substitutional In atom in the top layer of Mo(110) / rev-vdW-DF2 / In height above the topmost atoms of the clean surface 0.63 Å / distance of In from the ideal lattice position 0.63 Å / minimum In–Mo interatomic distance 2.91 Å / net Bader charge of In -0.10 e / largest shift in a host atom's position 0.12 Å
indium incorporated at one Si lattice site 4.4 Å beneath the Si-terminated (111) surface of TiSi2 (C54), indices refer to a cell with a < b < c / rev-vdW-DF2 (remark: the clean surface is partly reconstructed) / In height above the topmost atoms of the clean surface -4.31 Å / distance of In from the ideal lattice position 0.08 Å / minimum In–Si interatomic distance 2.59 Å / minimum In–Ti interatomic distance 2.66 Å / net Bader charge of In -0.16 e / largest shift in a host atom's position 0.20 Å
In_Nb in NbSi2(10-12) (Si-terminated, site depth 0.7 Å), In displaced from the lattice site after relaxation / rev-vdW-DF2 / In height above the topmost atoms of the clean surface 0.03 Å / distance of In from the ideal lattice position 0.89 Å / minimum In–Si interatomic distance 2.84 Å / minimum In–Nb interatomic distance 3.11 Å / net Bader charge of In 0.39 e / largest shift in a host atom's position 1.12 Å
In-substituted TaSi2(10-12) (Si-terminated, one Si → In, site depth 4.2 Å) / rev-vdW-DF2 / In height above the topmost atoms of the clean surface -4.07 Å / distance of In from the ideal lattice position 0.10 Å / minimum In–Si interatomic distance 2.65 Å / minimum In–Ta interatomic distance 2.74 Å / net Bader charge of In -0.05 e / largest shift in a host atom's position 0.24 Å